First-principles data

According to r2SCAN+U and HSE06, ZnMnSn2O6 (space group R3) has a C11 of 298 GPa, a C12 of 150 GPa, a C13 of 97.9 GPa, a C33 of 209 GPa, a C44 of 35.2 GPa and a C14 of 14.8 GPa. According to r2SCAN+rVV10 and r2SCAN, C12H6N4O2Zn (space group Pc) has a C11 of 29.4 GPa, a C12 of 24.8 GPa, a C13 of 17.5 GPa, a C22 of 68.7 GPa, a C23 of 26.8 GPa and a C33 of 32.5 GPa. At the r2SCAN meta-GGA level, BiZnO3 (space group R3) shows a C15 of -20.1 GPa. At the r2SCAN meta-GGA level, RbLiMoO4 (space group Cc) shows a C44 of 14.9 GPa, a C55 of 16.4 GPa, a C66 of 12.3 GPa, a C15 of -4.5 GPa, a C25 of -1.0 GPa and a C35 of -4.8 GPa. According to r2SCAN meta-GGA, Li7TaO6 (space group R3) has a C15 of 11.5 GPa. At the r2SCAN+rVV10 and r2SCAN level, AgInAl4Se8 (space group C2) shows a C11 of 69.8 GPa, a C12 of 35.8 GPa, a C13 of 16.7 GPa, a C22 of 56.8 GPa, a C23 of 34.7 GPa and a C33 of 69.6 GPa. At the r2SCAN meta-GGA level, Ag5PS4Cl2 (space group Amm2) shows a C44 of 11.7 GPa, a C55 of 10.6 GPa and a C66 of 3.2 GPa. According to r2SCAN meta-GGA, Sc4C3 (space group I-43d) has a C11 of 223 GPa, a C12 of 66.5 GPa and a C44 of 65.5 GPa. According to r2SCAN meta-GGA, Zn3WN4 (space group Pmn2_1) has a C11 of 257 GPa, a C12 of 124 GPa, a C13 of 107 GPa, a C22 of 254 GPa, a C23 of 106 GPa and a C33 of 276 GPa. According to r2SCAN+rVV10 and r2SCAN, Hf2Se3S3 (space group Pm) has a C11 of 96.2 GPa, a C12 of 22.5 GPa, a C13 of 13.2 GPa, a C22 of 147 GPa, a C23 of 16.0 GPa and a C33 of 47.3 GPa. According to r2SCAN+U and HSE06, Co3Fe(PO4)4 (space group Pm) has a C11 of 143 GPa, a C12 of 5.4 GPa, a C13 of 66.9 GPa, a C22 of 121 GPa, a C23 of 1.5 GPa and a C33 of 177 GPa. According to r2SCAN meta-GGA, Cu2MgSiSe2S2 (space group C2) has a C44 of 39.3 GPa, a C55 of 25.8 GPa, a C66 of 40.0 GPa, a C15 of -12.8 GPa, a C25 of -1.5 GPa and a C35 of 7.3 GPa. According to r2SCAN+rVV10 and HSE06, Gd(NO3)(OH)2 (space group P2_1) has a C11 of 91.4 GPa, a C12 of 48.6 GPa, a C13 of 22.2 GPa, a C22 of 129 GPa, a C23 of 43.1 GPa and a C33 of 110 GPa. According to r2SCAN+rVV10 and r2SCAN, ZnIn2Se2S2 (space group C2) has a C44 of 28.9 GPa, a C55 of 10.1 GPa, a C66 of 27.8 GPa, a C15 of -0.4 GPa, a C25 of -0.1 GPa and a C35 of 1.1 GPa. At the r2SCAN meta-GGA level, Cu2Ga2SeS3 (space group C2) shows a C44 of 50.4 GPa, a C55 of 33.1 GPa, a C66 of 52.0 GPa, a C15 of -13.2 GPa, a C25 of 0.4 GPa and a C35 of 14.6 GPa. According to r2SCAN meta-GGA, RbSr(CO3)F (space group P-6m2) has a C11 of 91.8 GPa, a C12 of 34.4 GPa, a C13 of 23.6 GPa, a C33 of 101 GPa and a C44 of 16.6 GPa.